Calculated properties

With r2SCAN molecular dynamics, we obtain for one impact of a neutral 25 eV Ar atom on β-Si3N4(0001) with 6.0 F and 6.0 NH per nm² (incident along the normal, aimed at a point 0.1 Å from the highest Si atom, on a line that passes 0.93 Å from F 1.1 Å above the top and 0.10 Å from Si 0.1 Å below the top, slab at 0 K) (remark: one trajectory, not a mean) a maximum depth d_max of Ar below the topmost host atom (negative above it) of -1.22 angstrom, a nearest approach of the impinging particle to any fluorine atom of 1.68 angstrom, a nearest approach of the impinging particle to any hydrogen atom of 2.07 angstrom, a nearest approach of the impinging particle to any nitrogen atom of 2.08 angstrom, a nearest approach of the impinging particle to any silicon atom of 1.80 angstrom and a highest recoil energy among the slab's silicon atoms of 1.92 eV.